Simulation summary

| formula | case | method | remark | result |
|---|---|---|---|---|
| ruthenium at the [1-10] tilt Σ11 (113) symmetric coincidence-site-lattice grain boundary in FCC Ir | Γ = 1/0.86 atoms/nm² | RPBE | the same calculation in r2SCAN missed its lab check | segregation energy from a substitutional site in bulk Ir (negative if bound) (most stable site) -0.01 eV |
| chlorine at the coincidence-lattice interface of iridium (111) with the tantalum-terminated (0001) face of WC-type TaN | solute replacing the most open Ir atom, one per 1.02 nm², 16:13 surface-cell coincidence, 13.9° rotation, strain on TaN 2.7% and 2.7% | r2SCAN | not checked against measurements; an idealized interface, with no sites tried inside the TaN | segregation energy from a substitutional site in bulk Ir (negative if bound) -1.12 eV |
| silicon at the coincidence-lattice interface of iridium (111) with the nitrogen-terminated (111) face of TiN | one solute atom per 1.02 nm², with TiN strained 0.8% and 0.8% to fit a 16:13 surface-cell match at 13.9° rotation | PBEsol | not checked against measurements; an idealized interface, with no sites tried inside the TiN | segregation energy from a substitutional site in bulk Ir (negative if bound) (most stable site) -1.34 eV |
| Co at the Ir(111)‖3C-SiC(111) coincidence interface, SiC being Si-terminated | most compressed Ir site, solute density 1/0.77 nm⁻², coincidence cell 4:3, twist 30°, ε(SiC) = 1.9%, 1.9% | r2SCAN | not checked against measurements; an idealized interface, with no sites tried inside the SiC | segregation energy from a substitutional site in bulk Ir (negative if bound) -0.01 eV |
| oxygen at the coherent interface between Ir(111) and Ru(0001) | 1 solute per 0.77 nm², 1:1 surface unit cell match, twist angle 0°, Ru strain 0.5% and 0.5% | RPBE | not checked against measurements; an idealized interface, with no sites tried inside the Ru | segregation energy from a substitutional site in bulk Ir (negative if bound) (most stable site) -0.71 eV |
| Si at the Ir(111)/α-quartz SiO2(0001) coincidence interface with O-terminated SiO2 | one solute atom per 0.83 nm², with SiO2 strained -0.4% and -0.4% to fit a 13:4 surface-cell match at 13.9° rotation | r2SCAN | not checked against measurements; an idealized interface, with no sites tried inside the SiO2; the partner has distorted; a lower, rearranged form isn't counted | segregation energy from a substitutional site in bulk Ir (negative if bound) (most stable site) -3.22 eV |